Computed values

crystal & case & method & remark & result \\
\hline
•Si≡O3 defect near the SiO$_{2}$/Si(110) interface & 4.3 Å into the amorphous SiO2 from interface 2, total charge 0, reaction: Si-H + HCl → Si-Cl + H2 & r²SCAN+rVV10 & one path at one site in one model; the reactants have a lower arrangement; not checked against measurements & forward activation energy 1.00 eV; ΔE = E$_{final}$ − E$_{initial}$ -1.49 eV \\
SiO$_{2}$ on Si$_{0.75}$Ge$_{0.25}$(001) pseudomorphic to Si & Si dangling bond (backed by two Si and one Ge, a model of the Pb1 centre) near the interface, 1.0 Å into the Si0.75Ge0.25 from interface 1, total charge 0, reaction: Si-H + HCl → Si-Cl + H2 & HISS & one path at one site in one model; not checked against measurements & forward activation energy 1.34 eV; reverse barrier 1.04 eV; ΔE = E$_{final}$ − E$_{initial}$ 0.30 eV \\